{"formula": "BaLu2O4", "sg": "#63", "xc": "HSEsol", "V/N [Å³/atom]": 14.7}